Crystal; Symmetry; System; observed; Functional; Result
monoclinic ordered GeS₀.₅Se₀.₅; P2₁/m; -; -; optB86b-vdW; orientationally averaged effective hole mass (harmonic average) 0.407 m_0
SnPtS2Se2; Pm; sheet, 2 layers; -; GLLB-SC; orientationally averaged effective hole mass (harmonic average) 0.527 m_0
rhombohedral K₂RbAu₃Sb₂; R3m; -; -; DFT-PBEsol; "orientationally averaged effective hole mass (harmonic average) 0.430 m_0; shear modulus (VRH average) 8.75 GPa; VRH-averaged elastic modulus E 23.10 GPa; maximum zone-centre phonon frequency ω_max of the modelled cell 190.5 cm^-1; energy of mixing ΔE_mix (reference states: Rb₃Au₃Sb₂ and K₃Au₃Sb₂, both in space group R3̄m) 10.53 meV per atom; Poisson's ratio from the Hill-averaged bulk and shear moduli 0.320"
monoclinic MgGeO₃; C2/m; -; MgGeO3 (ilmenite structure, R-3): longitudinal speed of sound = 7.97 km/s (polycrystal), transverse speed of sound = 4.21 km/s (polycrystal); DFT-PBEsol; "orientationally averaged effective hole mass (harmonic average) 2.843 m_0; shear modulus (VRH average) 71.08 GPa; VRH-averaged elastic modulus E 179.8 GPa; Poisson's ratio from the Hill-averaged bulk and shear moduli 0.265; longitudinal wave speed cL in a polycrystal 7.087 km/s; vt (polycrystal) 4.008 km/s"